Calculated properties

At the HISS level, O vacancy with added H near the amorphous HfO₂/amorphous In₃GaZn₂O₈ interface (depth in a-HfO₂ = 0.1 Å, relative to interface 1) (remark: one site in one model; the defect moves or rebonds away from this site; a lower structure may be missing; the passivant doesn't stay bonded at the defect; includes a wider rearrangement of the stack; not checked against measurements) shows a defect passivation energy, H₂ molecule reference, mid-gap Fermi level of amorphous In₃GaZn₂O₈ (negative = energy released) of -1.91 eV.
At the HSE06 level, an N vacancy with added 2 H near the interface of pseudomorphic Al0.25Ga0.75N on GaN(0001) (1.0 Å into the Al0.25Ga0.75N from interface 1, the Ga face, (0001), of GaN against Al0.25Ga0.75N) (remark: one site in one model; not checked against measurements) shows a final-minus-initial energy of the passivation reaction, exchanging atoms with molecular H₂, at EF = Ev + Eg/2 of GaN of 0.47 eV.
At the r²SCAN level, the hydrogen–oxygen-vacancy complex in the vicinity of the Ge(001)–GeO₂ interface (depth in a-GeO₂ = 0.4 Å, relative to interface 1) (remark: one site in one model; the passivant doesn't stay bonded at the defect; not checked against measurements) shows a defect passivation energy with chemical potentials set by H₂ molecules (Fermi energy at Ge midgap, negative if exothermic) of -0.11 eV.
According to r²SCAN, a V_O–H complex near the a-Al₂O₃/β-Ga₂O₃(2̄01) interface (depth in a-Al₂O₃ = 3.1 Å, relative to interface 1) (remark: one site in one model; a lower structure may be missing; the passivant doesn't stay bonded at the defect; includes a wider rearrangement of the stack; its depth differs with its charge; not checked against measurements) has a passivation reaction energy (negative if exothermic) exchanging atoms with H2 molecules (Fermi level at mid-gap of β-Ga2O3) of -0.63 eV.
According to HSE06, a •N≡Si2Ga dangling bond with an added H, near the interface of Si₃N₄ on polar-face GaN (GaN(0001)/a-Si₃N₄, Ga face, interface 1, distance 1.4 Å into a-Si₃N₄) (remark: one site in one model; a lower structure may be missing; not checked against measurements) has a final-minus-initial energy of the passivation reaction, exchanging atoms with molecular H₂, at EF = Ev + Eg/2 of GaN of -1.54 eV.
According to HSE06, the arsenic vacancy with an added hydrogen atom near the interface of Al₂O₃ deposited on cation-terminated In₀.₅Ga₀.₅As(001) (In₀.₅Ga₀.₅As side, 4.9 Å from interface 1, i.e. the upper (001) face of In₀.₅Ga₀.₅As with cation termination meeting Al₂O₃) (remark: one site in one model; includes a wider rearrangement of the stack; not checked against measurements) has a final-minus-initial energy of the passivation reaction, exchanging atoms with molecular H₂, at EF = Ev + Eg/2 of In₀.₅Ga₀.₅As of -0.08 eV.
According to r²SCAN, V on Si's site with added H near the interface of nitrided SiO2 on the polar faces of 4H-SiC (3.1 Å into 4H-SiC from interface 1, Si face (0001) of 4H-SiC against nitrided SiO₂) (remark: one site in one model; not checked against measurements) has a ΔEr for passivation at EF = (Ec + Ev)/2 of 4H-SiC (atoms exchanged with H₂ molecules, negative = exothermic) of 0.93 eV.
At the HISS level, a missing oxygen atom with 2 added hydrogen atoms near the monolayer-MoS₂/amorphous-HfO₂ interface (depth in a-HfO₂ = 1.1 Å, relative to interface 1) (remark: one site in one model; the defect moves or rebonds away from this site; a lower structure may be missing; the passivant doesn't stay bonded at the defect; not checked against measurements) shows a ΔE_rxn for passivation against H₂ molecules at a mid-gap EF of monolayer MoS₂ (negative exothermic) of -2.12 eV.
According to HSE06, W on Ga's site with added H near the interface of amorphous SiO2 on β-Ga2O3(-201) (at a depth of 2.6 Å inside the β-Ga₂O₃, measured from interface 1) (remark: one site in one model; not checked against measurements) has a passivation reaction energy (negative if exothermic) exchanging atoms with H2 molecules (Fermi level at mid-gap of β-Ga2O3) of -0.39 eV.